Simulation summary

Task: estimate the r2SCAN result for trigonal La2Sc2O [No. 164].
Answer: formation energy -1.13 eV/atom

Task: estimate the r2SCAN result for Ge(SeO3)2 [P21/c].
Answer: density 4.25 g/cm³, energy above competing phases -49 meV/atom and cohesive energy 3.99 eV/atom
Measurements on it find a density of 4.336 g/cm³ (α, monoclinic, single crystal, X-ray density from lattice parameters).

Q: What does r2SCAN give for the (021) facet of orthorhombic LiCaNi2Ge2 [No. 31] (non-spin-polarized)?
A: The surface energy is 0.99 J/m2.

Q: What does r2SCAN+rVV10 give for the (10-2) surface of SbTeS3 [P21/m] (remark: perhaps lowered by a distortion)?
A: The surface energy is 0.16 J/m2.

Q: What does r2SCANh give for K3SmSb2O6 [P-3m1] (remark: 4f moments left out)?
A: The net magnetic moment is 0.00 μB/atom.

Q: What does HSE06 give for trigonal DyTiSbO6 [No. 149] (remark: 4f levels left out)?
A: The calculated band gap is 4.63 eV.

Task: estimate the r2SCAN result for tetragonal Ho4PS3 [No. 139] (remark: 4f levels left out).
Answer: calculated band gap 0.00 eV

Q: What does r2SCAN+U give for monoclinic Mg2CoNb2O8 [No. 15]?
A: The formation energy is -2.79 eV/atom.

Task: estimate the strained cells' levels (r2SCAN, without spin-orbit coupling) result for tetragonal CuHg2AlS4 [No. 82].
Answer: electrons' deformation potential 4.9 eV

Q: What does r2SCAN give for trigonal SrTiTeO6 [No. 149]?
A: The volume is 13.9 Å³/atom.

Q: What does r2SCAN give for monoclinic Mg5CdO6 [No. 12]?
A: The volume is 10.0 Å³/atom.

Task: estimate the r2SCAN, for the best-conducting or the mean polarisation result for orthorhombic Zr3AlN [No. 63] (remark: above a zero of ε1 at 2.05 eV that is too damped to count).
Answer: energy of the lowest plasmon for the best-conducting or the mean polarisation 16.59 eV

Q: What does r2SCAN+rVV10 give for orthorhombic Ag2SiTe2S [No. 36]?
A: The net magnetic moment is 0.00 μB/atom.

Task: estimate the r2SCAN result for tetragonal Mg2Zn3SeS4 [No. 119].
Answer: lattice thermal conductivity along a at 300 K by the Boltzmann equation in r2SCAN 15.58 W/(m K), lattice thermal conductivity along b at 300 K by the Boltzmann equation in r2SCAN 15.58 W/(m K), lattice thermal conductivity along c at 300 K by the Boltzmann equation in r2SCAN 8.68 W/(m K), free path beyond which half of the heat is carried at 300 K by the Boltzmann equation in r2SCAN 109.0 nm, mean lattice thermal conductivity with one isotope of each element at 300 K by the Boltzmann equation in r2SCAN 13.95 W/(m K) and share of the heat-carrying phonons' scattering that is by four-phonon collisions at 300 K by the Boltzmann equation in r2SCAN 12.7 %

Q: What does r2SCAN give for tetragonal Sc3TiPd4 [No. 123]?
A: The largest atomic moment is 0.55 μB, the magnetisation is 0.00 T, the size of the spin polarisation at Fermi level is 0.00 % and the lead of parallel spins over the best other order is -7 meV per magnetic atom.

Q: What does optB86b-vdW give for arsenopyrite-type rhodium diantimonide?
A: The formation energy is -0.42 eV/atom.

Q: What does Boltzmann equation in r2SCAN+U give for rhombohedral chromium(III) fluoride [No. 167] (remark: without scattering by spins)?
A: The ratio of the best direction's lattice thermal conductivity to the worst's at 300 K by the Boltzmann equation in r2SCAN+U is 1.69, the lattice thermal conductivity in its worst direction at 300 K by the Boltzmann equation in r2SCAN+U is 15.69 W/(m K) and the mean lattice thermal conductivity at 300 K by the Boltzmann equation in r2SCAN+U is 19.27 W/(m K).

Q: What does HSE06 give for trigonal barium metatantalate [No. 162] (temperature: 300)?
A: The lattice thermal conductivity in its best direction at 300 K by the Boltzmann equation in HSE06 is 4.21 W/(m K), the mean lattice thermal conductivity with one isotope of each element at 300 K by the Boltzmann equation in HSE06 is 3.42 W/(m K), the share of the heat-carrying phonons' scattering that is by four-phonon collisions at 300 K by the Boltzmann equation in HSE06 is 15.8 %, the free path beyond which half of the heat is carried at 300 K by the Boltzmann equation in HSE06 is 13.6 nm, the lattice thermal conductivity along a at 300 K by the Boltzmann equation in HSE06 is 4.21 W/(m K) and the lattice thermal conductivity along b at 300 K by the Boltzmann equation in HSE06 is 4.21 W/(m K).

Task: estimate the r2SCAN result for cubic Ta2WRu [No. 225].
Answer: bulk modulus 268 GPa

Task: estimate the r2SCAN+rVV10 result for trigonal Mg2In2Te5 [No. 164].
Answer: volume 32.3 Å³/atom

Task: estimate the r2SCAN result for the (111) facet of tetragonal NbPd6Au [No. 123].
Answer: surface energy 1.83 J/m2

Task: estimate the r2SCAN result for Na3Zn2SbO6 [C2/m].
Answer: bulk modulus 113 GPa

Task: estimate the Boltzmann equation in r2SCAN+U result for SnVO4 [Cmmm] (remark: without scattering by spins).
Answer: ratio of the best direction's lattice thermal conductivity to the worst's at 300 K by the Boltzmann equation in r2SCAN+U 1.73, lattice thermal conductivity in its worst direction at 300 K by the Boltzmann equation in r2SCAN+U 16.27 W/(m K) and mean lattice thermal conductivity in r2SCAN+U at 300 K 22.31 W/(m K)

Task: estimate the r2SCAN+U result for Li2Fe3F8 [P4332].
Answer: volume 11.9 Å³/atom